Simulation summary

vertical Mo0.75W0.25Te2/PtSSe heterostructure of monolayers | r²SCAN+rVV10 with HSE06 band edges | ΔE_c (Mo0.75W0.25Te2 relative to PtSSe): 0.202 eV
vertical YOBr/SbI3 heterostructure of monolayers | r²SCAN+rVV10 with HSE06 band edges | ΔE_c (YOBr relative to SbI3): 1.88 eV
vertical PtTeS/MoO3 heterostructure of monolayers | r²SCAN+rVV10 with HSE06 band edges (remark: unreliable, as it has next to no gap) | ΔE_c (PtTeS relative to MoO3): 0.849 eV
vertical GaSe/MoTeS heterostructure of monolayers | r²SCAN+rVV10 with HSE06 band edges | ΔE_c (GaSe relative to MoTeS): 1.36 eV
vertical HgI2/MoSi2N4 heterostructure of monolayers | r²SCAN+rVV10 with HSE06 band edges | ΔE_c (HgI2 relative to MoSi2N4): -0.330 eV
arsenene on Sb2Te3 | r²SCAN+rVV10 with HSE06 band edges | ΔE_c (arsenene relative to Sb2Te3): 0.936 eV
vertical MoSTe/Bi2Te3 heterostructure of monolayers | r²SCAN+rVV10 with HSE06 band edges (remark: unreliable, as it has next to no gap) | ΔE_c (MoSTe relative to Bi2Te3): 1.65 eV
MgBr2 on MoTe2 | r²SCAN+rVV10 with HSE06 band edges | ΔE_c (MgBr2 relative to MoTe2): 1.51 eV
vertical In2Se3-down/SnSe2 heterostructure of monolayers | r²SCAN+rVV10 with HSE06 band edges (remark: unreliable, as it has next to no gap) | ΔE_c (In2Se3-down relative to SnSe2): 1.01 eV
vertical Mo0.75W0.25Te2/PtSTe heterostructure of monolayers | r²SCAN+rVV10 with HSE06 band edges | ΔE_c (Mo0.75W0.25Te2 relative to PtSTe): 0.0184 eV
MgPSe3 on In2Se3-oct | r²SCAN+rVV10 with HSE06 band edges | ΔE_c (MgPSe3 relative to In2Se3-oct): 1.80 eV
vertical MgCl2/WSeTe heterostructure of monolayers | r²SCAN+rVV10 with HSE06 band edges | ΔE_c (MgCl2 relative to WSeTe): 1.34 eV
SnSe2 on MoTe2 | r²SCAN+rVV10 with HSE06 band edges (remark: unreliable, as it has next to no gap) | ΔE_c (SnSe2 relative to MoTe2): -1.15 eV
vertical MoSeTe/MgAl2S4 heterostructure of monolayers | r²SCAN+rVV10 with HSE06 band edges | ΔE_c (MoSeTe relative to MgAl2S4): -0.454 eV
vertical WTe2/MoSi2N4 heterostructure of monolayers | r²SCAN+rVV10 with HSE06 band edges | ΔE_c (WTe2 relative to MoSi2N4): 0.0511 eV
vertical ZrSeS/PtTe2 heterostructure of monolayers | r²SCAN+rVV10 with HSE06 band edges (remark: unreliable, as it has next to no gap) | ΔE_c (ZrSeS relative to PtTe2): -0.662 eV